Computed values

compound & space group & method & result \\
\hline
trigonal LiIrTe2 & P-3m1 & PET-OMAD-S (machine-learned potential) & formation energy -0.48 eV/atom \\
Y2InGe & Amm2 & r²SCAN & phonon-limited resistivity at 300 K 37.8 μΩ cm \\